Simulation summary

monoclinic ZrSi$_{2}$O$_{6}$ (C2/c, monoclinic), N$_\text{O}$ center, site 8f at 0.12 0.06 0.64, in the growth that favours it most
functional: r2SCAN with HSE06 band edges
formation energy E$_{f}$ of the defect with charge +1 for a Fermi level at the top of the valence band: 1.41 eV
formation energy E$_{f}$ of the defect with charge 0 for a Fermi level at the top of the valence band: 2.53 eV
formation energy E$_{f}$ of the defect with charge -1 for a Fermi level at the top of the valence band: 5.18 eV

rhombohedral ordered In$_{0.5}$Al$_{0.5}$Sb (R3m, rhombohedral), v$_\text{In}$ center, in the growth that favours it most
functional: r2SCAN+rVV10 with HSE06 band edges
remark: further charges may be stable
formation energy E$_{f}$ of the defect with charge -2 for a Fermi level at the top of the valence band: 2.82 eV
formation energy E$_{f}$ of the defect with charge -3 for a Fermi level at the top of the valence band: 3.44 eV

GaN, Mo$_\text{i}$ center, in the growth that favours it most
functional: r2SCAN with HSE06 band edges
remark: further charges may be stable
formation energy E$_{f}$ of the defect with charge +5 for a Fermi level at the top of the valence band: 2.27 eV
formation energy E$_{f}$ of the defect with charge +4 for a Fermi level at the top of the valence band: 2.22 eV
formation energy E$_{f}$ of the defect with charge +3 for a Fermi level at the top of the valence band: 2.92 eV
formation energy E$_{f}$ of the defect with charge +2 for a Fermi level at the top of the valence band: 4.46 eV
formation energy E$_{f}$ of the defect with charge +1 for a Fermi level at the top of the valence band: 6.91 eV

tetragonal CsLiHgTe$_{2}$ (I$\bar{4}$m2, tetragonal), Fe$_\text{Li}$ center, in the growth that favours it most
functional: r2SCAN+rVV10 with HSE06 band edges
remark: further charges may be stable
formation energy E$_{f}$ of the defect with charge +2 for a Fermi level at the top of the valence band: -0.71 eV
formation energy E$_{f}$ of the defect with charge +1 for a Fermi level at the top of the valence band: -0.23 eV
formation energy E$_{f}$ of the defect with charge 0 for a Fermi level at the top of the valence band: 1.08 eV
formation energy E$_{f}$ of the defect with charge -1 for a Fermi level at the top of the valence band: 3.10 eV